Calculated properties

1. a free-standing (101) film of 12 cation layers cut from polar orthorhombic (Pca21) HfO2, polar axis c, bare: one-shot HSE06 on r2SCAN+rVV10 orbitals and geometries (remark: not checked against measurements) energy of the uncleaved crystal above the bulk monoclinic phase (space group P21/c) 71.9 meV per cation
2. Pca2_1 Hf0.5Zr0.5O2 (111) slab in vacuum (5 cation layers), polar axis along c, alternating Hf and Zr planes, clean surfaces: r2SCAN on r2SCAN+rVV10 geometries (remark: not checked against measurements) energy of the uncleaved crystal above the bulk monoclinic phase (space group P21/c) 54.6 meV per cation, vacuum level offset ΔE_vac (positive polar face minus negative polar face) -1.91 eV
3. vacuum-separated ZrO2 (111) slab containing 5 cation planes and constructed from the cubic structure (space group Fm-3m), adsorbates: none, symmetry: constrained: r2SCAN+rVV10 (remark: not checked against measurements) energy of the uncleaved crystal above the bulk monoclinic phase (space group P21/c) 138.1 meV per cation